Crystal	Symmetry	Case	Functional	Remark	Result
CuInPd2	P4/mmm	-	PBEsol	-	cell volume per atom 14.9 Å^3/atom
LaMnO6Sb	P312	-	PBEsol	-	electron effective mass 1.12 m_e
MgFeF6	R-3	-	HSE06	-	maximum spin magnetic moment on a single atom 3.579 μ_B
gamma-GeN4Si2	-	-	GLLB-SC	-	theoretical band gap 4.96 eV
Ag2CdTe4V	I-42m	-	revTPSS	-	average DOS within approximately ±0.2 eV of the Fermi level 0.425 states/eV per atom; DOS spin polarization near EF 87.28 %; maximum spin magnetic moment on a single atom 1.373 μ_B
IrNi3Sc2	R-3m	-	PET-OMat-S (machine-learned potential)	-	Voigt–Reuss–Hill shear modulus 64.95 GPa; Hill-averaged Young's modulus 171.1 GPa; elastic stiffness constant C11 240.3 GPa; elastic stiffness constant C12 111.9 GPa; elastic stiffness constant C13 108.5 GPa; elastic stiffness constant C33 266.1 GPa
CuGaIrPd	F-43m	ε_biax = +2% in the (001) plane, all other strains zero	r²SCAN	without LO-TO splitting	maximum zone-center phonon frequency (no LO-TO splitting) 194 cm^-1
F2OSn2	C2/m	-	r2SCAN+rVV10	-	heat of formation -2.04 eV per atom
Ba2H7Re	Cm	(001)-plane biaxial strain: +0.8%	PBEsol	-	lowest Γ-point phonon frequency excluding acoustic modes (imaginary reported as negative) -30.52 cm^-1; mean clamped-ion dielectric constant 4.692; directionally averaged long-wavelength refractive index 2.166
NiRuTaZn	Pmmm	-	SCAN	doubtful: it includes the strain energy of another functional's geometry	heat of formation -0.25 eV per atom
Cu2Hg2Ga2TeS5	P1	-	HISS+SOC	-	cell volume per atom 22.0 Å^3/atom
AgHg2ScSe4	I-42m	-	evGW@r2SCAN	-	theoretical min. direct gap 1.716 eV
AsLaOPt	P4/nmm	-	LDA	-	heat of formation -2.03 eV per atom
AgPt4	I4/m	-	PBEsol	-	heat of formation 0.04 eV per atom
BiCsF6Zn	P312	-	PET-MAD-S 1.6 (machine-learned potential)	without LO-TO splitting	maximum zone-center phonon frequency (no LO-TO splitting) 432 cm^-1
Fe2MgY3	P4/mmm	-	HSE06	doubtful: it relaxed to a cell whose proportions differ from the given one's by over 8%	elastic stiffness constant C13 38.92 GPa; elastic stiffness constant C33 60.64 GPa; elastic stiffness constant C44 46.38 GPa; maximum spin magnetic moment on a single atom 3.443 μ_B; Poisson's ratio (Hill) 0.238; polycrystalline longitudinal elastic wave velocity vl 4.568 km/s